Computed values

Calculations on Fe2Rh4Pt3 (P-1) with r2SCAN yield a resistivity–mean free path product along the worst axis of 13.9 ×10⁻¹⁶ Ω m².

Calculations on Y3Zr (P-6m2) with r2SCAN yield a resistivity–mean free path product along the worst axis of 108 ×10⁻¹⁶ Ω m².

With r2SCAN, we obtain for Ba4Ag3Al (Pmm2) a resistivity–mean free path product along the worst axis of 93.0 ×10⁻¹⁶ Ω m².

Calculations on La6As2Te3Se (C2/m) with r2SCAN+rVV10 yield a resistivity–mean free path product along the worst axis of 34.6 ×10⁻¹⁶ Ω m².